{"compound": "aqueous cleavage of the Si-O bond of Si(OH)-O at a corner of the cube Si8O12, whose other corners bear H (a cluster model of SiO2) by HF2⁻", "system": "3 additional explicit H₂O, etchant at 1 mol L⁻¹, associative reaction path", "method": "r2SCAN-D4/SMD//B3LYP-D4", "remark": "this method missed its lab check", "Gibbs energy of activation at 25 °C taken as the largest increase from the reactants or any preceding minimum [kJ mol⁻¹]": 47.6, "log10 of the per-bond transition state theory rate in s⁻¹ at 25 °C in 1 M etchant": 4.4}